Calculated properties

## aqueous [TeOF(OH)2]⁻, seesaw, singlet
B3LYP-D4/C-PCM with 12 explicit outer waters results
remark: a species may have a lower form
mean length of the Te–F bonds: 2.158 angstrom
mean Te=O distance: 1.872 angstrom
average Te–O distance to the hydroxo ligands: 2.022 angstrom
number of hydrogen bonds accepted from the solute by outer-shell water molecules: 2
number of HOH···solute hydrogen bonds from the outer waters: 7